Simulation summary

Within r²SCAN, an O atom (bonded to 2 In and 1 Zn at 1.93 to 2.11 Å) in amorphous In-Zn oxide (In:Zn = 5:1) (defect-free, quenched sample 3) (remark: such values missed their lab check; a learned potential made the glass) is found to have a C_Q(¹⁷O) of 3.65 MHz and an electric-field-gradient (EFG) asymmetry η of 0.38. Within HSE06 on r2SCAN geometries, antimony-doped diamond (Fd-3m, 0.781% of C sites substituted, 1.4×10²¹ cm⁻³) (periodic dopants in the neutral charge state, lattice vectors of the r2SCAN-relaxed undoped host, spin-orbit effects omitted) (remark: not checked against measurements) is found to have a ΔE$_{V}$ on doping (host-core aligned) of 0.070 eV, a VBM spectral weight of 93 %, an atom-projected weight of Sb at the valence band edge E$_{V}$ of 4.7 %, a conduction-band shift ΔE$_{c}$ relative to the undoped crystal, aligned at the host cores of -0.158 eV, a band-unfolding weight of the CBM state of 96 % and a Sb character of the CBM of 8.3 %. An O atom (bonded to 2 In and 2 Zn; 3.95 Å from the defect) at interstitial H (charge +1; as a hydroxyl; nearest metals In at 2.6 Å, In at 2.7 Å, In at 2.8 Å, Zn at 3.0 Å and In at 3.1 Å) in non-crystalline In-Zn oxide of metal composition In:Zn = 1:1 was studied in HSE06 on r2SCAN geometries (remark: such values missed their lab check; a learned potential made the glass), where its C_Q(¹⁷O) equals -2.20 MHz. Within rev-vdW-DF2, the reaction CH3CH2I* → CH2CH2I* + H* on Ru(0001) precovered with 11.8 F per nm² (1.02 nm² cell) (remark: this method missed its lab check on clean surfaces' barriers; the barrier may be far too high, as the path may not begin at the reactant's lowest pose; the clean surface's value is doubtful) is found to have a transition-state energy relative to that on the clean surface, both referenced to the gas phase of 1.78 eV. The Sr$_\text{Hf}$–Cu$_\text{i}$ complex in monoclinic hafnia (charge -1, atom: Sr with 7 O at 2.27 to 2.47 Å, part of the defect) was studied in r²SCAN, where its QTAIM atomic charge of Sr in the ground state equals 1.57 e. a single Y adatom on clean GaN(10$\bar{1}$0) was studied in GGA-PBEsol (remark: the same calculation in r2SCAN+rVV10 missed its lab check on metal adatoms; the adatom is metastable, as it's lower once it enters or rearranges the surface), where its adsorption energy referenced to the isolated gas-phase atom (negative if bound) equals -5.084 eV. Within HSE06 on r2SCAN+rVV10 geometries, monolayer GaSe-type AlSe on a polar monolayer of α-In2Se3-type Ga2Se3 (1×1 on 1×1 cells, the polar layer strained to fit, as the polar layer's dipole switches from away from GaSe-type AlSe to toward it) (remark: not checked against measurements) is found to have a change in the conduction band offset (GaSe-type AlSe's edge minus the polar layer's) of -1.401 eV and a change in the mean electrostatic potential at GaSe-type AlSe's atoms relative to the polar layer's of 1.309 V. hafnium on the gallium site near the interface of a-HfO$_{2}$ on a-InGaZnO$_{4}$ (3.3 Å into the amorphous InGaZnO4 from interface 1, at a site bonded to 4 O, Fermi level at the VBM of amorphous InGaZnO4, against hcp Hf and α-Ga) was studied in HSE (remark: one site in one model; not converged with the cell's size; a hybrid's energy for a metal is a doubtful reference; not checked against measurements), where its formation energy, charge state +1 equals -6.78 eV. The point defect Ca$_\text{Y}$ in cubic yttria [Ia$\bar{3}$, No. 206] (Y site, CN = 6 (O), d$_{avg}$ = 2.28 Å, M = 1 μB (q = 0), 0 μB (q = -1)) was studied in DD-r2SCAN (remark: the same atoms are lower as another defect), where its E(0/−) - E$_{VBM}$ equals 1.35 eV and its E$_{CBM}$ - E(0/−) equals 5.47 eV. Cu(C$_{6}$H$_{8}$N$_{3}$O$_{2}$)(H$_{2}$O)$_{4}$⁺ (aq) (octahedral, doublet, ligand bound by 1 amine N and 1 ring N, protonated at ring N; ligand, in any protonation state: L-histidinate) was studied in ωB97M-V/SMD//B3LYP-D4 with no outer waters, where its IAO partial charge of Cu equals 1.38 e, its intrinsic atomic orbital charge on the L-histidinate ligand equals -0.56 e, its average IAO charge per water ligand equals 0.04 e, its partial charge on the most positive H atom from intrinsic atomic orbital analysis equals 0.436 e and its electron spin population at the copper centre equals 0.73. the aqueous cleavage of the Si-Si bond of Si(SiH3)F2-SiH3 (a cluster model of silicon) by HF2⁻ (4 further explicit waters, etchant at 1 mol/L, associative path) was studied in PBE0-D3(BJ)/SMD//B3LYP-D4 (remark: this method missed its lab check; in ωB97M-V/SMD it lies below a neighboring minimum, so is no barrier from that side), where its fourth transition-state free energy with respect to infinitely separated reactants (2 hydrogen transfers, 25 °C) equals 27.9 kJ mol⁻¹. Zn on N's site in Ta2N [P-31m] (the lowest of the inequivalent sites) was studied in RPBE on r2SCAN geometries (remark: not checked against measurements), where its dissolution energy of Zn with bulk Zn and N$_{2}$ as reference states equals 6.12 eV. a single Ta adatom on the Ir(110) surface was studied in transition-state theory on r2SCAN+rVV10 with PBEsol's prefactor (remark: this method missed its lab check on barriers; the program warned about an electronic state; the slab's magnetism may be an artefact; the prefactor is assumed, and may be tenfold off), where its single-path rate of place exchange between adatom and surface atom at 25 °C equals 0.0041 s⁻¹, its single-path rate of place exchange between adatom and surface atom at 100 °C equals 3.5 s⁻¹, its single-path rate of place exchange between adatom and surface atom at 250 °C equals 7600 s⁻¹ and its single-path rate of place exchange between adatom and surface atom at 400 °C equals 540000 s⁻¹. the gas-phase dissociative electron attachment e⁻ + NbCl4(SMe) → NbCl4⁻ + SMe was studied in CCSD(T)//ωB97X-D3(BJ) (remark: not checked against measurements; a large triples correction), where its thermochemical onset at 0 K equals -0.42 eV. CH$_{4}$ surface species on a NiAl(100) slab with aluminum termination was studied in rev-vdW-DF2 (remark: this method missed its lab check on binding energies), where its harmonic Gibbs free energy of adsorption at 10 Pa and 200 °C equals 0.68 eV, its harmonic Gibbs free energy of adsorption at 10 Pa and 300 °C equals 0.83 eV and its harmonic Gibbs free energy of adsorption at 10 Pa and 400 °C equals 0.97 eV. Within HISS, an N vacancy near the interface of Al2O3 on Al0.25Ga0.75N(0001) (1.5 Å into the Al0.25Ga0.75N from interface 1, the Ga face, (0001), of Al0.25Ga0.75N against Al2O3) (remark: one site in one model; a metastable level in HSE06; the defect moves or rebonds away from this site; includes a wider rearrangement of the stack; an unsure charge correction; the same calculation in HSE06 missed its lab check) is found to have a defect transition level (+2/+1) above E$_{V}$ of Al$_{0.25}$Ga$_{0.75}$N of 2.14 eV.